Computed values

TASK gives the (100) AlSc2Y2N5 surface (space group C2/m) (14.1 Å thick film) an electron affinity (EA) of 1.17 eV.
TM gives the (110) TaYN2O surface (space group Pnma) (9.2 Å thick film) an electron affinity (EA) of 3.41 eV.
MS-PBEl gives the (010) Al3GaN2P2 surface (space group Cm) (3.5 Å thick film) an electron affinity (EA) of 2.86 eV.
HISS predicts that the (010) surface of MgCd2STe2 (space group Imm2) (19.9 Å film) has an electron affinity (EA) of 3.85 eV.
r²SCAN+rVV10 gives the (11-20) Pb2MgS2Se surface (space group P3m1) (10.1 Å thick film) an electron affinity (EA) of 3.61 eV.
HISS+SOC predicts that the (100) ordered In0.2Al0.8Sb surface (space group I-4m2) (4.4 Å thick film) has an electron affinity (EA) of 3.56 eV.
r2SCAN predicts that the (010) SnSi6C surface (space group Cm) (3.6 Å thick film) has an electron affinity (EA) of 4.29 eV.
BEEF-vdW predicts that the (100) surface of BaAl2Te4 (space group P4/nbm) (8.4 Å film) has an electron affinity (EA) of 3.62 eV.
LDA gives the (11-20) surface of Y2Cu2GeSn (space group P3m1) (4.4 Å film) an electron affinity (EA) of 3.36 eV.
HLE17 predicts that the (010) ordered InP0.5As0.5 surface (space group Pmc2_1) (21.9 Å thick film) has an electron affinity (EA) of 5.33 eV.
LDA predicts that the (010) Sc3AsTe3 surface (space group P2_1/m) (9.9 Å thick film) has an electron affinity (EA) of 5.08 eV.
PBEsol predicts that the (11-20) beta-SrCN2 surface (space group R-3m) (5.9 Å thick film) has an electron affinity (EA) of 1.50 eV.
HSE06 gives the (010) surface of CaAg2ZnF8 (space group C2/m) (6.9 Å film) an electron affinity (EA) of 8.40 eV.
mBEEF predicts that the (001) surface of Sr3Si2As4 (space group C2/c) (6.2 Å film) has an electron affinity (EA) of 2.85 eV.
HSE06+D3(BJ) predicts that an atomically thin sheet of At2Br (space group C2) (2 ML) has an electron affinity (EA) of 4.87 eV.
PBEsol predicts that the (10-10) Ge2Si surface (space group P-3m1) (hydrogen-terminated film, 13.7 Å thick) has an electron affinity (EA) of 3.68 eV.